{"formula": "Sr₄NiRe₂O₁₂", "sg": "R3̄m", "xc": "r²SCAN+U", "sizes of spin moments (with spin-orbit coupling, Ni) [μB]": 1.71, "net spin moment (with spin-orbit coupling) [μB per formula unit]": 2.00}
{"formula": "NaMn₂Sb₃O₆", "sg": "C2/m", "xc": "r²SCAN+U", "sizes of spin moments (with spin-orbit coupling, Mn) [μB]": 4.19}
{"formula": "TaFeCoIn", "sg": "F4̄3m", "xc": "r2SCAN meta-GGA", "sizes of spin moments (with spin-orbit coupling, Fe) [μB]": 1.93, "sizes of spin moments (with spin-orbit coupling, Co) [μB]": 1.44}
{"formula": "Cs₂NpBr₄F₂", "sg": "C2/m", "xc": "r²SCAN+rVV10", "sizes of spin moments (with spin-orbit coupling, Np) [μB]": 2.38, "net spin moment (with spin-orbit coupling) [μB per formula unit]": 2.87}
{"formula": "CePaN₂Te", "sg": "I4mm", "xc": "r2SCAN meta-GGA", "sizes of spin moments (with spin-orbit coupling, Ce) [μB]": 0.82, "net spin moment (with spin-orbit coupling) [μB per formula unit]": 0.97}
{"formula": "TlMgNpBr₆", "sg": "P3̄1c", "xc": "r²SCAN+U", "sizes of spin moments (with spin-orbit coupling, Np) [μB]": 3.66, "net spin moment (with spin-orbit coupling) [μB per formula unit]": 3.89}
{"formula": "Rb₂WClF₆", "sg": "P1", "xc": "r²SCAN+U", "sizes of spin moments (with spin-orbit coupling, W) [μB]": 0.43, "net spin moment (with spin-orbit coupling) [μB per formula unit]": 0.96}
{"formula": "Cs₃Cu₂HgF₉", "sg": "P3̄m1", "xc": "r2SCAN meta-GGA", "sizes of spin moments (with spin-orbit coupling, Cu) [μB]": 0.76, "net spin moment (with spin-orbit coupling) [μB per formula unit]": 1.99}
{"formula": "Ti₃Co₂Ir", "sg": "P4/mmm", "xc": "r2SCAN meta-GGA", "sizes of spin moments (with spin-orbit coupling, Co) [μB]": 1.51, "net spin moment (with spin-orbit coupling) [μB per formula unit]": 2.52}
{"formula": "Ag2PbCuBr6", "sg": "P1", "xc": "r²SCAN+rVV10", "sizes of spin moments (with spin-orbit coupling, Cu) [μB]": 0.42, "net spin moment (with spin-orbit coupling) [μB per formula unit]": 0.96}
{"formula": "Pa₂NiBi₄", "sg": "P4̄m2", "xc": "r²SCAN+rVV10", "sizes of spin moments (with spin-orbit coupling, Pa) [μB]": 0.39}
{"formula": "BaAc₂MnS₅", "sg": "I4/mcm", "xc": "r²SCAN+rVV10", "sizes of spin moments (with spin-orbit coupling, Mn) [μB]": 3.99}
{"formula": "TlCu₂OsCl₈", "sg": "P1̄", "xc": "r²SCAN+rVV10", "sizes of spin moments (with spin-orbit coupling, Cu) [μB]": 0.31, "sizes of spin moments (with spin-orbit coupling, Os) [μB]": 1.08}
{"formula": "Tl₂Co₃AcF₁₂", "sg": "R3̄", "xc": "r²SCAN+U", "sizes of spin moments (with spin-orbit coupling, Co) [μB]": 2.82, "net spin moment (with spin-orbit coupling) [μB per formula unit]": 9.99}
{"formula": "TaNbWMn", "sg": "F4̄3m", "xc": "r2SCAN meta-GGA", "sizes of spin moments (with spin-orbit coupling, Ta) [μB]": 0.26, "sizes of spin moments (with spin-orbit coupling, Nb) [μB]": 0.31, "sizes of spin moments (with spin-orbit coupling, W) [μB]": 0.15, "sizes of spin moments (with spin-orbit coupling, Mn) [μB]": 1.43, "net spin moment (with spin-orbit coupling) [μB per formula unit]": 0.71}
{"formula": "Tl2U2SnTe6", "sg": "C2/m", "xc": "r²SCAN+rVV10", "sizes of spin moments (with spin-orbit coupling, U) [μB]": 2.07, "net spin moment (with spin-orbit coupling) [μB per formula unit]": 3.84}